Calculated properties

1. barium hexafluorohafnate (BaHfF6) (Cmme): PBE magnetic moment 0.0 Bohr magnetons per atom
2. GdRh2P2 (P4/nmm): r2SCAN (remark: the magnetic order is undecided) magnetic moment 0.0 Bohr magnetons per atom
3. CuSe2Br6 (P-1): r²SCAN+rVV10 magnetic moment 0.0 Bohr magnetons per atom
4. LiNb2Se4 (Pnnm): r²SCAN+rVV10 magnetic moment 0.0 Bohr magnetons per atom
5. UMn2BiN (P21/m): r²SCAN+rVV10 (remark: the magnetic order is undecided) magnetic moment 0.0 Bohr magnetons per atom
6. LiNiCo3S4 (P-42m): r2SCAN (remark: the magnetic order is undecided) magnetic moment 0.2 Bohr magnetons per atom
7. LiCaC2N (P1): r2SCAN magnetic moment 0.0 Bohr magnetons per atom
8. Si3N2H3Cl7 (Cm): r²SCAN+D4 magnetic moment 0.0 Bohr magnetons per atom
9. K2BaI4 (I-42d): r²SCAN+rVV10 magnetic moment 0.0 Bohr magnetons per atom
10. TiGa2 (Cmcm): r2SCAN magnetic moment 0.0 Bohr magnetons per atom
11. Ti4Al3 (P6/mmm): r2SCAN magnetic moment 0.0 Bohr magnetons per atom
12. Fe4O5 (Cmcm): r2SCAN magnetic moment 0.0 Bohr magnetons per atom
13. Sr2ScVO6 (C2/m): r2SCAN magnetic moment 0.0 Bohr magnetons per atom
14. SrThBr6 (P-31c): r²SCAN+rVV10 magnetic moment 0.0 Bohr magnetons per atom
15. Cs2AuNb2Cl5 (I4/mmm): r²SCAN+rVV10 magnetic moment 0.0 Bohr magnetons per atom
16. TlYZrS6 (Imm2): r²SCAN+rVV10 magnetic moment 0.0 Bohr magnetons per atom
17. Rb13Fe4O17 (P-1): r²SCAN+U magnetic moment 0.3 Bohr magnetons per atom
18. La3Sb2Te (Immm): r2SCAN magnetic moment 0.0 Bohr magnetons per atom
19. LiCaSbO4 (P2/c): r2SCAN magnetic moment 0.0 Bohr magnetons per atom
20. Lu2BiInO6 (R3): r²SCAN+U magnetic moment 0.0 Bohr magnetons per atom
21. Mn(PO4)F (P-1): r²SCAN+U magnetic moment 0.4 Bohr magnetons per atom
22. FePtO4 (P21/m): r2SCAN magnetic moment 0.0 Bohr magnetons per atom
23. FeV3O9 (C2/c): r²SCAN+U magnetic moment 0.0 Bohr magnetons per atom
24. RuIO6 (R-3): r2SCAN magnetic moment 0.0 Bohr magnetons per atom
25. AgYTe2 (P-421m): PBE magnetic moment 0.0 Bohr magnetons per atom
26. AlCrV2O6 (R3): r²SCAN+U magnetic moment 0.0 Bohr magnetons per atom
27. P-gold(I) bromide: rev-vdW-DF2 magnetic moment 0.0 Bohr magnetons per atom
28. TiP2Se3S3 (P-1): r2SCAN magnetic moment 0.0 Bohr magnetons per atom
29. KInI2 (P4/mmm): r2SCAN magnetic moment 0.0 Bohr magnetons per atom
30. YMgB8 (Pmc21): r2SCAN magnetic moment 0.0 Bohr magnetons per atom
31. WTcCl7 (C2/m): r²SCAN+U+rVV10 magnetic moment 0.7 Bohr magnetons per atom
32. RbMg(CO3)F (P-62m): r2SCAN magnetic moment 0.0 Bohr magnetons per atom